Simulation summary

At the HSE06 on r2SCAN geometries level, an O atom (bonded to 2 In, 1 Ga and 1 Zn at 1.90 to 2.12 Å) in amorphous InGaZnO4 with a low mass density of 5.24 g cm⁻³ (defect-free, melt-quenched sample 1) (remark: such values missed their lab check; a learned potential made the glass) shows a quadrupole coupling C_Q of ¹⁷O of -3.00 MHz. At the transition-state theory on r2SCAN+rVV10 level, the reaction [C2H3O2]* + Ru(EtCp)2 → EtCp* + [C2H3O2]Ru(EtCp) (Ru(EtCp)2 = bis(ethylcyclopentadienyl)ruthenium) at a full inhibitor layer of acetic acid (bound by AcOH + OH* → C2H3O2* + H2O; 3.4 per nm²), less one molecule per cell, on amorphous SiO2 with 4.1 OH per nm² (1.45 nm² cell, gas at 10 Pa) (remark: not checked against measurements; from a constrained structure, not a true saddle; one patch of a glass that a learned potential made; the slab has a lower form; with estimated vibrations) shows a log10 of the net rate per site in s⁻¹, ignoring competing reactions (150 °C) of -30.9, a log10 of the net rate per site in s⁻¹, ignoring competing reactions (250 °C) of -25.6 and a log10 of the net rate per site in s⁻¹, ignoring competing reactions (350 °C) of -22.0.